When the band of the Si-O stretch of OH bonded to Si (mixed with the motion of the slab's own bonds; the lower in wavenumber of 2 such; 5 modes per cell) on α-quartz SiO2(10-10) with 7.6 vicinal silanols per nm² (computational cell 1.3 nm² in area) is calculated with r2SCAN+rVV10, the average length of the stretching bonds is 1.634 Å, the Cartesian spring constant between the bonded atoms along the internuclear axis is 25.1 eV/Å² and the proportion of the band due to the named motion is 74 %.

When interstitial Ni in monoclinic HfO2 (space group P21/c) (charge +2, atom: Hf with 7 O at 2.04 to 2.20 Å, 3.0 Å from the defect) is calculated with r2SCAN ΔSCF (remark: such values missed their lab check, which had only other elements; the frozen core may make Hf's shifts 10 to 20% too large), the Hf 4f binding energy shift with respect to the pristine bulk is 0.61 eV, the Hf 4f initial-state CLS vs. defect-free bulk is 0.63 eV and the final-state term of the Hf 4f CLS (referenced to the defect-free bulk) is -0.02 eV.

We ran r2SCAN on an O atom (bonded to 1 In and 3 Zn; to 4 Zn without the defect; 2.77 Å from the defect) at an O vacancy holding one H (charge +1; as H on metal; the missing O was bonded to 1 In and 3 Zn; nearest metals Zn at 1.7 Å, In at 2.1 Å, Zn at 2.2 Å, Zn at 2.5 Å and Zn at 3.1 Å) in a-InZnO (In:Zn = 1:3) (remark: not checked against measurements; a learned potential made the glass; without the cell's charged background, about 0.2 eV higher per unit of positive charge; with the core hole its sign may differ) and found that its O 1s XPS binding energy shift (initial-state approximation) referenced to the mean of all O sites in the defect-free film is 0.39 eV and its O 1s BE shift (initial state only, same atom, defective minus pristine) is -0.27 eV.

We ran DD-r2SCAN on N replacing O in InGaZnO4 (indium gallium zinc oxide) (space group #10) (ordered cations, ground-state configuration in each charge state) (remark: not checked against measurements) and found that its relaxation volume at charge -1, Fermi level at the top of the valence band is 1.2 Å³, its relaxation volume in charge state -1 with the Fermi level at the conduction band minimum is -2.5 Å³, its dE_f/dε_∥ ((001) biaxial strain, tension positive, charge state -1, EF = E_VBM) is -70 meV/% and its strain coefficient of the formation energy for uniaxial stress along [100], tension positive, charge state q = -1, EF = VBM is -18 meV/%.

We ran LAK ΔSCF on r2SCAN geometries on an O atom (bonded to 3 Hf at 2.10 to 2.21 Å and 1 Ti at 2.23 Å; 2.1 Å into the monoclinic HfO2(010) from the electrode's outer plane) in a stack of TiN(001)/monoclinic HfO2(010)/TiN(001) capacitor (remark: atoms' shifts narrowly missed their lab check; one small model of the interface; the stack has a lower, rebuilt form; the oxide's binding energies are probably too high) and found that its O 1s XPS peak position in binding energy (EF = 0, calibrated to one measured peak) is 531.60 eV.

We ran r2SCAN+rVV10 on the band of the antisymmetric Si-C stretch of CH3 bonded to Si (mixed with the rock of CH3 bonded to Si; 2 modes per cell) at the reacting site after the step N-H* + SiMe3(NMe2) → N-SiMe3* + HNMe2 on Si(100)-(2×1), with one NH2 and one H on each dimer, and every NH2 on the same side of the row (1.2 nm² cell) (remark: the product may have lower forms) and found that its intensity-weighted band centre (harmonic) is 691 cm-1 and its harmonic band position after H → D exchange is 566 cm-1.

We ran ωB97M-V//r2SCAN+rVV10 on the reaction N-H* + SiCl4 → N-SiCl3* + HCl on amorphous Si3N4, surface groups: 4.3 NH2/nm² + 4.3 NH/nm² (1.16 nm² of surface per supercell) (remark: not checked against measurements; its edge-sharing tetrahedra may be unusually reactive; one patch of a glass that a learned potential made; the adsorbed by-product has given its proton to another atom; the slab has a lower form) and found that its energy of the adsorbed products relative to the separated reactants is -1.90 eV and its byproduct desorption energy, E_des is 1.26 eV.

When the gas-phase ion-pair formation e⁻ + SiMe3(OtBu) → SiMe3⁺ + OtBu⁻ + e⁻ is calculated with ωB97M-V//ωB97X-D3(BJ) (remark: not checked against measurements), the thermochemical onset at 0 K is 9.40 eV.

We ran rev-vdW-DF2//r2SCAN+rVV10 on acetylacetone (enol) adsorbed on fluorinated anatase TiO2(101), with 5.2 terminal F and 5.2 bridging F per nm² (undissociated, 0.86 molecules/nm²) (remark: not checked against measurements; a bond of the surface opens) and found that its binding energy to the surface (negative if bound) is -0.57 eV.

We ran r2SCAN+rVV10 on a free-standing (011) film of 8 cation layers cut from monoclinic (P21/c) ZrO2 (with 1 HCl taken up on each face per 38 Å² cell) (remark: not checked against measurements; sensitive to the arrangement of H; the k-mesh can miss a band edge) and found that its average bulk-based EA of the two surfaces is 3.86 eV.

When interstitial F at the (101) twin boundary in C54 TiSi2 (one solute atom per 0.80 nm², with a the shortest axis and c the longest) is calculated with PBEsol (remark: not checked against measurements), the ΔE_seg for the preferred segregation site, vs an interstitial site in bulk TiSi2 (<0 = bound) is -0.25 eV.

When the reaction Al* + 3 F* + H(Me2amd)(g) → Al vacancy + AlF2(Me2amd)(g) + HF(g) (Me2amd = N,N'-dimethylacetamidinate) at a top Al atom (originally bonded to 3 O and 3 F) on fluorinated α-Al2O3 (0001) surface with an F coverage of 15.3 nm⁻² (periodic surface cell, 1.37 nm² in area) is calculated with r2SCAN+rVV10 (remark: this method missed its lab check on which materials etch), the overall reaction energy per atom removed is 4.44 eV.